Calculated properties

When a manganese dopant on a hafnium site in tetragonal hafnium orthosilicate (I4₁/amd) (charge +2, spin 5/2, about Cs symmetry, nucleus: Si with 4 O at 1.60 to 1.66 Å, 2.64 Å from the atom with the most spin) is calculated with DD-PBE0 on HSE06 geometries, the net unpaired spin inside the atomic Voronoi polyhedron is 0.004 electrons.
When a free-standing 1.7 nm thick (010) film of HfSi2 (Cmcm) (11 atomic layers, both faces Si-terminated and cut 2.10 Å above the next Hf layer, 300 K, current along [001]) is calculated with RPBE on rescaled r2SCAN geometries (remark: not checked against measurements), the ballistic conductance per unit width is 12.2 G₀/nm, the ballistic conductance per unit cross-sectional area is 0.550 ×10¹⁵ S/m², the ballistic conductance per unit area normalised by its bulk value is 1.28 and the conductivity relative to bulk at the same constant relaxation time is 1.16.
When interstitial iodine diffusion in orthorhombic titanium disilicide (Cmcm) (at rest I takes a site of Si and pushes that atom out, in the fastest direction, along [001], under 1 bar of I2, as if the solution stayed dilute and no compound formed) is calculated with PBEsol + harmonic transition-state theory on rescaled r2SCAN geometries and vibrations (remark: not checked against measurements; the lowest interstitial has a host atom off its site, which may take a high barrier to reach; the small cell strains the interstitial, raising its energy; the small cell strains the saddle, raising its energy; a lower path may have been missed; reaching this path from the most stable site may cost more), the log₁₀ of the permeability Φ (atoms m⁻¹ s⁻¹) at 100 °C is -127.3, the log₁₀ of the permeability Φ (atoms m⁻¹ s⁻¹) at 400 °C is -63.1 and the log₁₀ of the permeability Φ (atoms m⁻¹ s⁻¹) at 800 °C is -33.2.
When a C atom (bonded to 3 H and C; one of 3 alike) of intact adsorbed (3-aminopropyl)triethoxysilane on dried non-crystalline SiO₂ with strained, surface-exposed Si and free OH at an areal density of 1.4 nm⁻² (coverage 0.69 per nm²) is calculated with HSE06 ΔSCF on r2SCAN+rVV10 geometries (remark: not checked against measurements; one small patch, and a learned potential made the glass; the surface is metastable, as it has a lower form), the core-level C 1s binding-energy shift (relative to C bonded to 3 H and C in gaseous APTES) is 0.65 eV.
We ran LAK with a full core hole on r2SCAN geometries on an O atom (neighbours Ga at 1.87 Å (which has 4 O), Zn at 2.04 Å (4 O), In at 2.14 Å (5 O), In at 2.38 Å (6 O)) in amorphous indium gallium zinc oxide with an atomic ratio of In:Ga:Zn = 2:1:2 (defect-free, quenched sample 5, 1 eV broadening, energy scale calibrated to ZnO's measured peak) (remark: such values missed their lab check; a learned potential made the glass) and found that its O K-edge onset energy (σ = 0.25 Mb) is 532.52 eV, its centre of gravity of the oxygen K-edge X-ray absorption spectrum over 528–548 eV is 538.36 eV and its O K-edge XAS peak position (only peak) is 534.8 eV.
When the reaction CH3CH2I* → CH3CHI* + H* on W(110) is calculated with RPBE//rev-vdW-DF2 (remark: the path may rise further; only an estimate, as no saddle converged; a reactant or product has no intact minimum; further bonds break past the saddle), the energy barrier for the surface reaction from the adsorbed initial state is 0.18 eV and the TS energy vs. gas-phase reactant is -0.33 eV.
When the reaction SiCl4* → SiCl3* + Cl* on Si-terminated Mo3Si(110) precovered with 11.8 N per nm² (1.35 nm² cell) is calculated with RPBE//rev-vdW-DF2 (remark: the layer has a lower arrangement that the search missed; the surface itself rearranges; counts from the reactant's rearranged layer; may include a further rebuilding of the surface), the TS energy vs. gas-phase reactant is 0.97 eV.
When a Ga atom (bonded to 4 O; 3.28 Å from the defect) at interstitial H (charge +1; as a hydroxyl; nearest metals Ga at 2.5 Å, In at 2.6 Å, Zn at 2.7 Å, In at 2.8 Å and Ga at 2.8 Å) in amorphous indium gallium zinc oxide with an atomic ratio of In:Ga:Zn = 2:3:1 is calculated with LAK on r2SCAN geometries (remark: such values missed their lab check; a learned potential made the glass), the gallium-71 quadrupolar coupling C_Q is -15.6 MHz.
We ran a mean-field microkinetic model on optB88-vdW//rev-vdW-DF2 (worse than guessing on published processes) on thermal ALD of NiSi on Ni/Si-terminated NiSi(010) (axes b < a < c) from Ni(CH2CHCH2)Cp, then SiH2I2 (doses: 10 Pa for 2 s then 100 Pa for 10 s, with 5 s purges) (remark: this model missed its lab check; growth from the precursor alone may be false; the precursor already loosens a ligand as it lands; the model has no sink for the precursor's carbon, so any that stays limits growth; some by-products' volatility is assumed; saturation is unsure, as dense layers rebuild the surface; self-limited growth, off the film's composition, with solid SiC favoured) and found that its net per-cycle Ni growth at 300 °C is 0.38 atoms/nm² and its net per-cycle Si growth at 300 °C is 0.69 atoms/nm².
When the reaction NH2(g) + H* → NH3(g) (abstraction by a radical) at a surface C atom on (111) diamond surface with H coverage (0.88 nm² cell) is calculated with transition-state theory on HSE06-D3(BJ)//r2SCAN+rVV10 with a ωB97M-V cluster correction (remark: r2SCAN+rVV10 missed its lab check on barriers), the log10(rate/s⁻¹) per free site from the gas at 1 Torr, 700 °C is 2.7, the log10(rate/s⁻¹) per free site from the gas at 1 Torr, 900 °C is 3.0 and the log10(rate/s⁻¹) per free site from the gas at 1 Torr, 1100 °C is 3.2.
We ran DD-RSH-CAM on interstitial gold in CdI2-type hafnium disulphide (remark: not converged with the cell's size; a lower state may be missing; spin-orbit coupling matters here, and is left out; less sure for a partly filled d or f shell; a charge may not be stable; this method missed its lab check) and found that its transition level ε(2+/3+) measured from the VBM is 0.40 eV and its transition level ε(2+/3+) measured down from the CBM is 1.66 eV.
When 2H-MoS₂ (P63/mmc) substitutionally doped with rhenium to 5.8×10²⁰ cm⁻³ (3.12% of the molybdenum sites) (bulk layered crystal, periodic array of neutral dopants, at the undoped r2SCAN+rVV10 lattice, no spin-orbit coupling) is calculated with LAK on r2SCAN+rVV10 geometries (remark: not checked against measurements), the doping-induced shift of the lowest sublevel of the split conduction band edge (majority spin) is -0.063 eV, the spectral weight of the lowest sublevel of the split conduction band edge (majority spin) is 58 %, the shift of the second-lowest majority-spin component of the split CBM relative to the undoped CBM is -0.014 eV and the spectral weight of the second-lowest level into which the conduction band edge splits, majority spin is 35 %.
We ran r2SCAN on an In atom (bonded to 6 O; 3.91 Å from the defect) at an O vacancy with one H 2.3 Å away (charge -1; as H on metal; the missing O was bonded to 1 In and 3 Zn; the metals nearest to the vacant site are In at 1.9 Å, Zn at 2.0 Å, Zn at 2.2 Å, Zn at 2.2 Å and In at 3.0 Å) in amorphous In-Zn oxide (In:Zn = 1:1) (remark: not checked against measurements; a learned potential made the glass; it may ionize in a larger cell; metals trap two of the electrons, and in HSE06 such forms are almost never as stable as charge +1; without the cell's charged background, about 0.2 eV higher per unit of positive charge; with the core hole its sign may differ) and found that its initial-state ΔBE(In 1s) vs. the In mean in the defect-free film is -0.21 eV and its In 1s BE shift (initial state only, same atom, defective minus pristine) is -0.05 eV.
When the reaction Si2H6* → 2 SiH3* on Mo(321) precovered with 5.4 Si per nm² (1.11 nm² cell) is calculated with harmonic transition-state theory on rev-vdW-DF2 (remark: this method missed its lab check on clean surfaces' barriers; the barrier may be far too high, as the top wasn't joined to the reactant; no saddle, as the path falls straight to the products; further bonds break past the saddle), the base-10 logarithm of the reactive sticking coefficient at 300 °C is 0.0.
When an O atom (bonded to 2 In and 2 Ga at 1.90 to 2.41 Å) in amorphous indium gallium zinc oxide with an atomic ratio of In:Ga:Zn = 3:2:1 (defect-free, quenched sample 3) is calculated with r2SCAN with semicore states (remark: such values missed their lab check; a learned potential made the glass), the ¹⁷O C_Q is -4.02 MHz.
When an O atom (neighbours Ga at 1.81 Å (which has 5 O), Ga at 1.91 Å (5 O), Zn at 1.94 Å (5 O)) in amorphous indium gallium zinc oxide with an atomic ratio of In:Ga:Zn = 1:4:1 (defect-free, quenched sample 4, 1 eV broadening, energy scale calibrated to ZnO's measured peak) is calculated with LAK with a full core hole on r2SCAN geometries (remark: not checked against measurements; a learned potential made the glass), the O K-edge absorption cross section at the 1st of 3 peaks is 0.93 Mb, the O K-edge XAS peak cross-section (peak 2 of 3) is 0.96 Mb and the absolute height of the 3rd of 3 oxygen K-edge absorption peaks is 0.78 Mb.